Simulation summary

amorphous Si3N4, surface groups: 4.3 NH2/nm² + 4.3 NH/nm², reaction N-H* + Ru(dmpd)2 → N-Ru(dmpd)* + Hdmpd (Ru(dmpd)2 = bis(2,4-dimethylpentadienyl)ruthenium), lateral cell area 1.16 nm², under 10 Pa of gas | transition-state theory on r2SCAN+rVV10 (remark: this method missed its lab check on sticking probabilities; an upper limit; its edge-sharing tetrahedra may be unusually reactive; one patch of a glass that a learned potential made; the slab has a lower form) | log10 of net reaction events per site per second at 150 °C, disregarding competing reactions: -5.3 | log10 of net reaction events per site per second at 250 °C, disregarding competing reactions: -4.7
hydroxylated monoclinic ZrO2(-111), with 4.5 bridging OH per nm², carrying the product of O-H* + Mo(NtBu)2(NMe2)2 → O-Mo(NtBu)2(NMe2)* + HNMe2, reaction Mo(NtBu)2(NMe2)* + H2 → MoH(NtBu)2* + HNMe2, lateral cell area 1.33 nm², under 10 Pa of gas | transition-state theory on HSE06-D3(BJ)//r2SCAN+rVV10 (remark: not checked against measurements) | log10 of net reaction events per site per second at 150 °C, disregarding competing reactions: -17.4 | log10 of net reaction events per site per second at 250 °C, disregarding competing reactions: -13.6 | log10 of net reaction events per site per second at 350 °C, disregarding competing reactions: -11.0 | log10 of net reaction events per site per second at 450 °C, disregarding competing reactions: -9.1